crystal  space group  functional  remark  density of states within about 0.2 eV of the Fermi level [states/eV per atom]
Rb₂KRuF₆  #225  TPSS  doubtful: the average over energy may be far from the value at the Fermi level itself, and can even change the other way  0.815